Rb4PtZnO2 (No. 12) by r2SCAN+rVV10 → magnetization M 0.00 Bohr magnetons per atom
Cs2SrCdBr6 (No. 164) by r2SCAN → volume 39.2 Å³ per atom
Y3In5 (Cmcm) by PBEsol → average linear CTE at room temperature from full quasi-harmonic PBEsol calculations 15.6 ×10⁻⁶ K⁻¹, PBEsol percentage of the other modes' thermal expansion cancelled at room temperature by phonons that stiffen on expansion 0.0 %, PBEsol-calculated average linear TEC mismatch with a 21 × 10⁻⁶ K⁻¹ target at room temperature 6.6 ×10⁻⁶ K⁻¹
CaTbBiTe (No. 123) by PBEsol → calculated density 7.26 g/cm3, density of states at the Fermi energy 0.06 per eV per atom
ScIrSn (No. 62) by r2SCAN → magnetization M 0.00 Bohr magnetons per atom
LuCuTe2 (No. 11) by r2SCAN+rVV10 → electron density-of-states effective mass 1.79 m0, m*e along the lightest axis 0.27 m0, effective electron mass mn* in the direction of largest mass 4.80 m0, energy of the next band above the CBM at the same k-point, relative to the CBM 0.00 eV, density of states effective mass of holes mdh 0.50 m0, minimum eigenvalue of the hole effective-mass tensor 0.25 m0
NaPbF3 (No. 182) by PBEsol → volume 16.7 Å³ per atom
LaTiNbO6 (No. 33) by r2SCAN → ΔEf -3.40 eV atom⁻¹